{"formula": "Mg2MnRh3", "sg": "P4/mmm, No. 123", "xc": "r2SCAN", "near-Fermi-level density of states (DOS, window half-width ≈ 0.4 eV) [states/eV per atom]": 0.665, "largest local spin magnetic moment μ_spin [μB]": 3.903}
{"formula": "TaW3Mo2N6", "sg": "P3m1, No. 156", "case": "V_N^0 (site 6 of 6), vs. pure elements, 48 atoms/cell", "xc": "r²SCAN+D3(BJ)", "defect formation enthalpy ΔHf [eV]": 1.5}
{"formula": "Y2Sc3InN6", "sg": "Pm", "case": "neutral Y vacancy (site 1 of 2), 24-atom cell, from the pure elements", "xc": "r2SCAN", "defect formation enthalpy ΔHf [eV]": 9.6}
{"formula": "Ca2Sn2AsP (110)", "sg": "P4mm, No. 99", "case": "5.9 Å thin film", "xc": "WC", "workfunction [eV]": 3.9}
{"formula": "NbNi8", "sg": "I4/mmm, No. 139", "xc": "PBEsol", "near-Fermi-level density of states (DOS, window half-width ≈ 0.2 eV) [states/eV per atom]": 1.288, "spin polarization P close to the Fermi level [%]": -21.62, "VRH shear modulus G [GPa]": 93.30, "Young's modulus E in the Hill approximation [GPa]": 246.7, "c11 [GPa]": 385.7, "c12 [GPa]": 112.6}
{"formula": "Pb4STe2Se", "sg": "I4/mmm, No. 139", "xc": "PBEsol", "remark": "doubtful: the cell and its end members may not have kept one structure", "mixing energy relative to Pb4STe3 and Pb4SSe3 in the P4/mmm structure [meV/atom]": 10.46}
{"formula": "MgNd2Ni2", "sg": "P4/mbm, No. 127", "xc": "r2SCAN", "near-Fermi-level density of states (DOS, window half-width ≈ 0.2 eV) [states/eV per atom]": 0.932, "spin polarization P close to the Fermi level [%]": 28.62, "largest local spin magnetic moment μ_spin [μB]": 3.200}
{"formula": "MgGa", "sg": "Cmcm, No. 63", "case": "In_Mg, 1 out of 12", "xc": "PBEsol", "substitutional energy [eV]": 0.4}